DFT results

Within transition-state theory on rev-vdW-DF2//r2SCAN+rVV10 (no better than guessing on published processes), the initial uptake of tetrakis(dimethylamido)hafnium after the inhibitor bis(dimethylamino)dimethylsilane (100 Pa; a layer with a one-molecule gap in each cell wherever it stays) on bare W(110) versus hydroxylated monoclinic ZrO2(-111), with 4.5 bridging OH per nm² (10 Pa precursor partial pressure) (remark: this method missed its lab check on sticking probabilities; first steps on ideal surfaces, not a film's selectivity; this approach missed its lab check on selectivity; uptake on W(110) may be too high) is found to have a log10(R_W(110)/R_ZrO2) for uptake at 150 °C of 1.2.